WC run on L12 TiPt3 [Pm-3m] finished: average Fermi velocity = 2.791 10⁵ m/s
revTPSS run on PdAu2Bi [P3m1], at 8 GPa (remark: doubtful) finished: average Fermi velocity = 8.112 10⁵ m/s
PBEsol+D3 run on InAlNSb [P3m1] (remark: doubtful) finished: average Fermi velocity = 3.965 10⁵ m/s
LDA (VWN) run on AgAsSe2 [R-3m] finished: average Fermi velocity = 5.329 10⁵ m/s
PBEsol run on HfZrN2 [P-6m2], +2.25% biaxial strain in the (10-10) plane, other dimensions held (remark: doubtful) finished: average Fermi velocity = 4.664 10⁵ m/s
LDA run on Sn2CGe [R3m] (remark: doubtful) finished: average Fermi velocity = 4.586 10⁵ m/s
PBE run on CuTlO2 [R-3m] finished: average Fermi velocity = 1.799 10⁵ m/s
PW91 run on 4H-Au (remark: doubtful) finished: average Fermi velocity = 13.20 10⁵ m/s
AM05 run on Al2Cu [P4/mmm] (remark: doubtful) finished: average Fermi velocity = 10.24 10⁵ m/s
PBEsol run on InGaNSb [P3m1], +1% biaxial strain parallel to (0001), zero out-of-plane strain (remark: doubtful) finished: average Fermi velocity = 4.276 10⁵ m/s
PBEsol run on TiNbRu2 [Fm-3m], at 10 GPa finished: average Fermi velocity = 3.606 10⁵ m/s
PBEsol run on half-Heusler ErNiSb [F-43m], -2.25% biaxial strain in the (001) plane finished: average Fermi velocity = 0.923 10⁵ m/s, largest on-site spin moment = 2.640 μ_B, strain energy = 14.18 meV/atom, half-trace of the in-plane stress tensor (compression negative) = -5.183 GPa